Calculated properties

crystal & case & theory & remark & specific resistance added to the clean boundary's [fΩ m²] & specific resistance [fΩ m²] & mean electron reflection probability [%] & Landauer conductance per area [×10¹⁵ S/m²] \\
\hline
molybdenum-containing Σ = 3 (112)[11̄0] symmetrical tilt boundary in face-centred cubic Ir & substituting for Ir, 2.76 solute atoms per nm² & PBEsol + Landauer transport & the same calculation in r2SCAN missed its lab check on pure metals' clean boundaries; the solute hardly binds there; the solute's site lies off the boundary plane; may not be converged & 0.070 & 0.633 & 56.0 & 0.8850 \\